Computed values

| formula | case | method | remark | result |
|---|---|---|---|---|
| P21/c monoclinic Hf0.5Zr0.5O2 with 6.25% Y and 3.12% Ce cation-site substitution and 1.56% compensating O-site vacancies | stress-free, one quasi-random Zr15Hf14Y2CeO63 cell | hybrid DFT (HSE06) | not checked against measurements | shortest edge of the pseudocubic cell 5.182 Å; middle edge of the pseudocubic cell 5.201 Å; longest edge of the pseudocubic cell 5.347 Å |
| atomic iodine adsorbed as a layer on Co/Si-terminated CoSi2(110) | 1.21 nm² cell | RPBE//rev-vdW-DF2 | not checked against measurements | mean formation energy per adsorbate (5.8 per nm², against I2(g)) -0.90 eV; mean formation energy per adsorbate (6.6 per nm², against I2(g)) -0.80 eV; mean formation energy per adsorbate (7.4 per nm², against I2(g)) -0.72 eV |
| amorphous InGaZnO_x (In/Ga/Zn molar ratio 2/1/1) | O atom (bonded to 1 In, 1 Ga and 1 Zn; 2.47 Å from the defect) at an O vacancy holding one H (charge -1; as H on metal; the missing O was bonded to 2 Ga and 1 Zn; nearest metals Ga at 1.7 Å, Ga at 1.9 Å, Zn at 2.4 Å, Ga at 2.6 Å and Ga at 3.7 Å) | LAK on r2SCAN geometries | such values missed their lab check; a learned potential made the glass; the structure isn't a minimum in HSE06; metals trap two of the electrons, and in HSE06 such forms are almost never as stable as charge +1 | quadrupole coupling C_Q of ¹⁷O 4.93 MHz |
| polar o-HfO2 co-doped with cation-site Sc (6.25%) and anion-site F (3.12%) | stress-free, one quasi-random Hf30Sc2O62F2 cell, uniform polarization reversal with the polar and spacer layers swapping roles | HSE06 on r2SCAN+rVV10 geometries | another path to the same state is lower | calculated band gap (at the transition state) 6.72 eV |